First-principles data

* bare rutile GeO2(110), etch step Br2(g) → Br (on 1 Ge) + Br (on 1 O) (Br2 breaking its Br-Br bond), 1.07 nm² cell: r²SCAN+rVV10 (remark: may be too low, as electrons may enter the slab's coarsely sampled conduction band; sensitive to the slab's thickness; charges from the smooth valence density) Bader charge of the reacting Ge atom at the transition state 2.34 e, Bader charge of the reacting O atom at the transition state -1.03 e